crystal  symmetry  case  method  result  measured
ErAgSe2  P2_12_12_1  -  r²SCAN  ΔE_f -1.42 eV per atom  -
CaYb2O4  Pnma  -  r²SCAN  elongation of the equilibrium crystal shape 1.13; Wulff shape flatness 1.13; relative area of the most exposed facet family in the Wulff construction 29 %; Wulff-averaged surface energy 1.244 J/m²; 5 nm particle formation energy -3.224 eV per atom; sphericity of the Wulff shape 0.93  -
Ta2Cr2C3  R-3m  -  r²SCAN  maximum atomic magnetic moment μ_max 1.99 μ_B; μ_0M_s 0.00 T; abs(P(E_F)) 0.00 %; E(lowest non-FM order) − E(FM) -129 meV per magnetic atom  -
Fe2NiB  I-4  (001) surface  r²SCAN  electron work function 4.87 eV  -
KOsO4  I41/a  -  r²SCAN  computed minimum direct band gap 0.69 eV  -
TaFe4Ir  P3m1  -  r²SCAN  total magnetic moment per atom 1.72 μ_B/atom  -
ScAlO3  R-3  -  r²SCAN  total magnetic moment per atom 0.00 μ_B/atom  -
K2NaGaP2  Ibam  -  the study of doping limits (r2SCAN, against HSE06's band edges)  CBM energy minus n-type Fermi-level pinning energy 0.27 eV; p-type Fermi-level pinning energy above the valence-band maximum 0.09 eV  -
CaZr4Te2Se6  C2/m  -  r²SCAN  total magnetic moment per atom 0.00 μ_B/atom  -
Rh  Fm-3m  -  r²SCAN  compression modulus 284 GPa  bulk modulus = 270 GPa (fcc)
ordered Hg0.25Zn0.75S  Pmn2_1  substitutional Cu impurity at the Hg site  r2SCAN, against HSE06's band edges  acceptor level above the VBM 1.24 eV; distance of the deepest charge transition level from the closer band edge 1.17 eV  -
SrCa2O3  P-3m1  -  r²SCAN  elongation of the equilibrium crystal shape 1.003; Wulff shape flatness 1; relative area of the most exposed facet family in the Wulff construction 100 %; Wulff-averaged surface energy 0.69 J/m²; 5 nm particle formation energy -3.028 eV per atom; sphericity of the Wulff shape 0.81  -
Cu3AsSe2S2  C2  -  HSE06  volume per atom 20.0 A^3/atom  -
Nb4SiC3 MAX phase  -  -  r²SCAN  crystal density 7.18 g cm⁻³; formation energy with respect to competing phases 57 meV per atom; E_coh 7.26 eV per atom; Fermi-level density of states 0.44 per eV per atom  -
orthorhombic perovskite PbZrO3  Pbam  -  r²SCAN  ΔE_f -2.71 eV per atom  -
Cd2SnSiP4  I-4  substitutional Rh impurity at the Sn site  r2SCAN, against HSE06's band edges  donor energy level below the bottom of the conduction band 1.18 eV; acceptor level above the VBM 1.16 eV; distance of the deepest charge transition level from the closer band edge 0.80 eV  -